First-principles data

Compound & Space group & System & Functional & Remark & Surface energy [J/m²] & experiment \\
\hline
RuPt & P-6m2 & (11-20) surface, 9.6 Å film & PBEsol & - & 2.79 & - \\
NiNbSi (110) & F$\bar{4}$3m & 6.0-Å-thick slab & PBE & - & 1.86 & - \\
Al$_3$Co (110) & P4/mmm & 5.8-Å-thick slab & PBE & - & 1.62 & - \\
CoLaSi (100) & P4/nmm & 4.1-Å-thick slab & SevenNet-0 (machine-learned potential) & - & 1.10 & - \\
L10 PtCo (101) & P4/mmm & 10.9-Å-thick slab & PET-OMat-S (machine-learned potential) & - & 1.71 & - \\
α-PbF2 & Pnma & (010) surface, 7.7 Å film & LDA & doubtful: it includes the strain energy of another functional's geometry & 0.39 & - \\
Al3P2As & P3m1 & (11-20) surface, 7.8 Å film & PET-MAD-S 1.6 (machine-learned potential) & - & 0.92 & - \\
hcp Ni (0001) & - & 6.0-Å-thick slab & PET-OMat-S (machine-learned potential) & - & 1.97 & Ni (Fm-3m): mean surface energy = 1.82 J/m² \\